WOs2Ga (space group P4/mmm) by vdW-DF3-opt1 → density of states within about 0.2 eV of the Fermi level 0.522 states/eV per atom, mean Fermi velocity 5.830 10⁵ m/s
Bi2TeO6 (space group Cmce), at 9 GPa by r2SCAN → hole mass (harmonic mean over directions) 3.602 m_e, median energy of the optical transitions 7.715 eV
Hg3Zn2Se5 (space group R3m) by LDA (remark: doubtful: it includes the strain energy of another functional's geometry) → formation energy -0.31 eV per atom
Gd3AlO (space group P-4m2), at 3 GPa by HSE12s → density of states within about 0.4 eV of the Fermi level 0.441 states/eV per atom, largest spin moment on one atom 7.121 μB
In2BSbAs2 (space group Imm2), +0.5% uniaxial strain along [100] by r2SCAN → calculated band gap 0.00 eV
Ba₂MgSeO₆ (space group Fm-3m), -1.2% biaxial strain in the (001) plane by LDA → volume 12.0 Å³ per atom
Cr2N (space group P42/mnm) by RPA@r²SCAN → energy relative to the P-31m structure 60.01 meV/atom
ordered Sb₂AsTe₀.₅S₁.₅ (space group Cm), -1.6% uniaxial strain along [010] by rev-vdW-DF2 → density of states within about 0.2 eV of the Fermi level 0.033 states/eV per atom, energy relative to the unstrained cell 1.300 meV/atom, uniaxial stress, positive in tension -0.992 GPa
Co4RhNi (space group P-6m2) by PBEsol → density 9.922 g/cm³, mean distance to the nearest neighbour 2.433 Å, lattice constant a 2.527 Å, lattice constant c 12.02 Å, mean distance from the Rh site to its 12 nearest neighbours 2.553 Å
LiInGeSe₄ (space group I-4) by WC → elastic Debye temperature 205.3 K
Ga3AlPAs3 (space group Pmm2) by SCAN → volume 22.2 Å³ per atom
ilmenite cadmium metastannate, +2% uniaxial strain along [11-20] by LDA → energy relative to the unstrained cell 2.845 meV/atom, uniaxial stress, positive in tension 3.640 GPa
SbAlO3 (space group Cm), on the lattice of SbGaO3 by r2SCAN → onset of strong absorption (10 per μm) 4.135 eV, reflectance at 589 nm 13.40 %, refractive index at 589 nm 2.155, extinction coefficient at 589 nm 0.000, refractive index at 193 nm 2.152, extinction coefficient at 193 nm 1.233
B2 CoGa (space group Pm-3m), at 15 GPa by vdW-DF3-opt2 → density of states within about 0.2 eV of the Fermi level 0.653 states/eV per atom, mean Fermi velocity 2.765 10⁵ m/s
BiSbSe₃ (space group Cc) by r2SCAN (remark: doubtful: it includes the strain energy of another functional's geometry) → formation energy -0.25 eV per atom
Co₇Ge (space group Fm-3m) by PET-OMat-S (machine-learned potential) → lowest optical phonon at the zone centre (negative if imaginary) 106.2 cm⁻¹
Ti₄FeAu₃ (space group P4/mmm), +1.5% biaxial strain in the (110) plane by LDA → calculated band gap 0.00 eV
SnGeBi4Te8 (space group Cm), +1.5% uniaxial strain along [010] by r²SCAN+D3(BJ) → volume 33.6 Å³ per atom
Hf₄NbSe₅Te₅ (space group P3m1) by rev-vdW-DF2 → density of states within about 0.4 eV of the Fermi level 0.349 states/eV per atom
Li₉NSe₃ (space group Pm-3m), on the lattice of Li9NS3 by HSE06 → mean distance to the nearest neighbour 2.180 Å, mean distance from the Se site to its 10 nearest neighbours 2.550 Å
AgZn₅ (space group F-43m) by HSE06 → elastic Debye temperature 137.3 K
Mg2Hf4CN (space group P-3m1) by r2SCAN → calculated band gap 0.00 eV
BaCu₂SnGe (space group I4mm), +2.4% biaxial strain in the (001) plane, other dimensions held by r2SCAN → density of states within about 0.2 eV of the Fermi level 0.401 states/eV per atom, energy relative to the unstrained cell 11.91 meV/atom, mean in-plane stress, positive in tension 3.398 GPa
Sr2La2CuW2O12 (space group R-3m) by PBEsol+DMFT → largest lasting moment of a d shell in the paramagnet 0.891 μB, largest instantaneous moment of a d shell 0.961 μB